DFT results

* substitutional carbon (C_O) near the interface in an amorphous Al<sub>2</sub>O<sub>3</sub>-on-InGaZn<sub>4</sub>O<sub>7</sub> stack, both layers amorphous, 0.3 angstroms inside the Al<sub>2</sub>O<sub>3</sub> (amorphous) from interface 1: TASK (remark: one site in one model; includes a wider rearrangement of the stack; the same calculation in HSE06 missed its lab check) E<sub>t</sub> − E<sub>v</sub> (+4/+2), a-InGaZn<sub>4</sub>O<sub>7</sub> 1.26 eV, E<sub>t</sub> − E<sub>v</sub> (+2/0), a-InGaZn<sub>4</sub>O<sub>7</sub> 1.59 eV, E<sub>t</sub> − E<sub>v</sub> (0/-2), a-InGaZn<sub>4</sub>O<sub>7</sub> 1.85 eV
* amorphous Hf2Si2O5N2, one Ar atom, at one cell's bottleneck, in a ring of 2 Hf, 4 Si, 2 N and 4 O atoms, centred 1.83 Å from the nearest atom of the undisturbed glass, closest contact Ar to O 2.43 Å: r2SCAN on r2SCAN+rVV10 geometries (remark: not checked against measurements; a learned potential made the glass) gas permeation barrier, taken as the maximum insertion energy along the easiest path through the glass with respect to the free gas 3.25 eV, migration barrier from the lowest-energy site to the highest saddle point on the most favorable path through the glass 2.90 eV
* cubic Y2O3 in Ia-3, vacancy of Y, on the Y site with 6 O neighbours at a mean 2.28 Å, net spin 3 μB at charge +2 and 2 μB at charge +1: r2SCAN (remark: the spin is unsure; one charge would lose its carrier to a band) total mass-weighted distortion ΔQ (+2/+1) 1.96 amu^½ Å, max. atomic displacement, +2/+1 0.08 Å
* hydrogen-terminated silicon (110) surface (one H per topmost atom) after uptake of 1.6 HCl per square nanometer, recoil ejection of Cl from the surface, kick along the outward normal to the Cl atom, which has 1 Cl-Si bond to the surface and is outermost, 1.25 nm² cell at 0 K, one trajectory after a recoil of 4.276 eV, the departing fragment being the kicked atoms with any ligands that hung on them, less any that have broken away: r2SCAN molecular dynamics perpendicular kinetic energy of the ejecting fragment, t = 221.21 fs 0.17 eV
* In-Ga-Zn oxide (amorphous, 1:1:2 metal atomic ratio), O atom (neighbours Zn at 1.89 Å (which has 4 O), In at 2.12 Å (6 O), In at 2.13 Å (6 O)), melt-quench model no. 8, without defects: r2SCAN (remark: not checked against measurements; a learned potential made the glass) O 1s BE shift (initial state only) vs. mean O BE of the defect-free film -0.94 eV
* aqueous cleavage of the Si-H bond of Si-H on the dimer of a nine-atom cage cut from Si(100) and capped with H (a cluster model of silicon) by F⁻ with NH4⁺, 3 more waters included explicitly, 1 mol dm⁻³ etchant with its components already associated, proceeds associatively: LC-ωPBE-D3(BJ)/SMD//B3LYP-D4 (remark: this method missed its lab check; the change with temperature is unreliable) log10 of the reaction rate per bond in 1/s from the Eyring equation at 80 °C with the preassociated etchant complex at 1 M -7.2
* aluminium nitride, B<sub>Al</sub>–Mg<sub>Al</sub> complex, charge -1, C1 symmetry, atom: the defect's B, with 4 N as neighbours: r2SCAN on-site force constant along the stiffest axis (all other atoms fixed) 19.5 eV/Å², on-site force constant along the intermediate principal axis (all other atoms fixed) 14.2 eV/Å², on-site force constant along the softest direction (all other atoms fixed) 12.8 eV/Å²
* interstitial oxygen near the interfaces of SiO<sub>2</sub> with the two polar faces of 4H-SiC (model 3), 5.6 Å into 4H-SiC from interface 1, Si face (0001) of 4H-SiC against SiO<sub>2</sub>, bonded to 1 C + 2 Si at charge +2 and to 4 Si at charge -2: TASK (remark: one site in one model; one charge is only metastable; a charge may be bound only by the small cell; the same calculation in HSE06 missed its lab check) 0/-1 trap level above the valence band edge of 4H-SiC 3.37 eV
* bilayer of GaSe-type GaInS2 (S-Ga-In-S from the bottom) on ZrS2 in AbC AbbA stacking, stacking listed bottom to top, anions in uppercase, layers strained to a common in-plane lattice constant: r2SCAN+rVV10 (remark: not checked against measurements) spacing of the atomic planes bounding the van der Waals gap 3.035 Å, electrostatic potential difference (vacuum above minus vacuum below) -397.2 mV, rigid-layer shear mode frequency 18.7 cm⁻¹, LB mode frequency (rigid-layer approximation) 33.7 cm⁻¹, bottom-to-top interlayer electron transfer Δn -0.78 ×10¹² cm⁻²
* SiH<sub>3</sub>CH<sub>2</sub>CHCH<sub>2</sub> adsorbed on CoSi<sub>2</sub>(110) exposing both Co and Si atoms: optB88-vdW//rev-vdW-DF2 (remark: the same calculation in rev-vdW-DF2 missed its lab check) surface binding energy of the adsorbate, E<sub>b</sub> (negative if bound) -1.47 eV, formation energy E<sub>f</sub> with respect to gaseous CH<sub>4</sub>, SiH<sub>4</sub> and H<sub>2</sub> 1.53 eV
* single Os adatom on the Cu(110) surface: PBEsol (remark: the same calculation in r2SCAN+rVV10 missed its lab check on metal adatoms; the adatom is metastable, as it's lower once it enters or rearranges the surface) ΔE<sub>ads</sub> from the free atom (negative = exothermic) -5.781 eV
* zinc monoselenide, In<sub>Zn</sub>–V<sub>Se</sub> complex, defect charge of -1: r2SCAN (remark: such values missed their lab check, which had only other elements) Zn 2p initial-state CLS (binding-energy scale, perfect-crystal reference) of one atom at a distance of 2.8 Å from the defect centre -0.18 eV, Se 3d initial-state CLS (binding-energy scale, perfect-crystal reference) of one atom at a distance of 2.9 Å from the defect centre -0.42 eV, initial-state Zn 2p core-level binding-energy shift relative to the perfect crystal, averaged over 2 atoms 2.9 Å from the defect center -0.52 eV, initial-state Se 3d core-level binding-energy shift relative to the perfect crystal, averaged over 2 atoms 3.0 Å from the defect center -0.43 eV, initial-state Se 3d core-level binding-energy shift relative to the perfect crystal, averaged over 2 atoms 4.0 Å from the defect center -0.45 eV, initial-state Zn 2p core-level binding-energy shift relative to the perfect crystal, averaged over 2 atoms 4.1 Å from the defect center -0.28 eV
* the reaction Ni(Cp)* → Ni(cyclo[CCHCHCHCH])* + H* on Al/Ni-terminated NiAl(110) precovered with 3.2 I per nm², 0.94 nm² cell: RPBE//rev-vdW-DF2 (remark: an adsorbate's ring lies on the surface, and has nearly left its metal; the barrier may be too high, as the path starts above the reactants' lowest state) reverse activation barrier from the separately adsorbed products 0.70 eV
* Cl/Si(110), neutral N atom on Si's site, lateral cell area of 1.25 nm²: r2SCAN+rVV10 (remark: this method missed its lab check; includes the strain of a crowded layer) segregation energy, sixth atomic layer to topmost atomic layer, Cl on the receiving site released to the gas as ½ Cl<sub>2</sub> (negative if segregation is favoured) -1.17 eV
* face-centered cubic cobalt metal, Nb<sub>Co</sub>: RPBE (remark: this method missed its lab check) relaxation volume 6.1 Å3, slope of the defect formation energy versus biaxial strain in the (111) plane (tensile positive) -105 meV/%, strain coefficient of the formation energy for uniaxial stress along [100], tension positive -19 meV/%
* beta-trisilicon tetranitride, C<sub>Si</sub>–C<sub>Si</sub> complex, N↑ − N↓ equivalent to 0 μB at q = 0 and 1 μB at q = -1, higher-lying local minimum at q = -1: HSE06 + one-dimensional multiphonon theory (remark: one charge is never the lowest (negative U); the pair isn't bound at some charges; such values missed their lab check badly, and real capture can be far faster) direct multiphonon electron capture cross-section at 300 K, charge state 0 1.4e-19 cm², direct multiphonon electron capture cross-section at 150 K, charge state 0 1.8e-19 cm², direct multiphonon electron capture cross-section at 450 K, charge state 0 1.6e-19 cm², direct multiphonon rate coefficient for electron capture at T = 300 K into the defect with initial charge q = 0 1.9e-12 cm³/s, thermal activation energy of σ<sub>n</sub> near 300 K, electron capture at q = 0 0.00 eV
* post-reaction complex of the ligand exchange TaHF<sub>4</sub> + SiH<sub>4</sub> → TaH<sub>2</sub>F<sub>3</sub> + SiH<sub>3</sub>F in the gas phase, spin multiplicity 1: PW6B95-D3(BJ)//ωB97X-D3(BJ) (remark: not checked against measurements) ΔH_298 with respect to the isolated reactants 31.2 kJ/mol
* bare Ni(111), ordered monolayer of the carboxylic acid C3H6O2 (R-COOH → RCOO* + ½ H2, R = ethyl), 3.85 molecules per nm², 1 per cell: r2SCAN+rVV10 on rev-vdW-DF2 geometries (remark: not checked against measurements) grafting energy per molecule from the vapour onto the ungrafted surface (favourable when negative) -1.30 eV, surface work function prior to functionalisation 5.01 eV
* In-Ga-Zn oxide (amorphous, 2:1:3 metal atomic ratio), O atom (bonded to 1 In and 2 Zn; to 1 In and 3 Zn without the defect; 3.09 Å from the defect) at an O vacancy holding two H (charge 0; as two H on metals; the missing O was bonded to 2 In and 2 Zn; nearest metals In at 2.2 Å, In at 2.2 Å, Zn at 2.4 Å, Zn at 3.1 Å and Zn at 3.1 Å): LAK on r2SCAN geometries (remark: such values missed their lab check; a learned potential made the glass) ¹⁷O quadrupolar coupling constant C_Q 4.76 MHz
* pristine surface of amorphous Al<sub>2</sub>O<sub>3</sub>, surface Al atom (bonded to 2 O, and to F and C of the adsorbate; 0.1 Å above the adsorbate-free surface's top heavy atom) beside reacted CF2 (split into CF (on Al and O) and F (on Al)), areal coverage of 0.90 per square nanometer: PBEsol ΔSCF on r2SCAN+rVV10 geometries (remark: its lab check passed, but had no case like this; one small patch, and a learned potential made the glass; other products may be lower) aluminum 2p3/2 core-electron binding energy shift (ΔCEBE) from the same level in the substrate -0.48 eV
* c-boron nitride, Pt<sub>i</sub>: r2SCAN with HSE06 band edges (remark: a lower state may be missing; the guest may have taken a host atom's site; not converged with the cell's size; spin-orbit coupling matters here, and is left out; less sure for a partly filled d or f shell; the host's gap may be too narrow) (+1/0) charge transition level above the VBM 2.91 eV, (+1/0) charge transition level below the CBM 2.88 eV, (0/−1) charge transition level above the VBM 3.83 eV, (0/−1) charge transition level below the CBM 1.96 eV
* Ru in P63/mmc, randomly placed Zn atoms on Ru sites, 12.0 per 100 lattice sites: PBEsol typical d<sub>NN</sub>(Zn–Zn) 2.66 Å, typical shortest Zn–Ru distance for each Zn atom 2.63 Å, typical d<sub>NN</sub>(Ru–Ru) 2.60 Å
* decomposition of *CH<sub>3</sub>OH to *CH<sub>3</sub> and *OH on CH<sub>2</sub>CHCH<sub>2</sub>-modified Mo(110) (CH<sub>2</sub>CHCH<sub>2</sub> coverage 2.7 nm⁻²), lateral cell area: 1.12 nm²: harmonic transition-state theory on optB88-vdW//rev-vdW-DF2 (remark: the same calculation in rev-vdW-DF2 missed its lab check on clean surfaces' barriers; only an estimate, as no saddle converged) decadic logarithm of the forward rate coefficient in s⁻¹ at 200 °C 6.7, decadic logarithm of the forward rate coefficient in s⁻¹ at 300 °C 8.0, decadic logarithm of the forward rate coefficient in s⁻¹ at 400 °C 9.0, log10 k<sub>b</sub> (s⁻¹ per site, unit coverages) at 300 °C -7.4
* the second intermediate in the aqueous cleavage of the Ti-O bond of Ti(OSiH3)2(OH)-OSiH3 (a cluster model of a silicate of Ti) by H3PO4, 3 further explicit waters, etchant at 1 mol/L, a path on which the metal first binds the new group; at this point: with the bond whole and a new group other than water on the metal: B3LYP-D4/C-PCM Ti–O_LG distance (LG: leaving group) 2.169 Å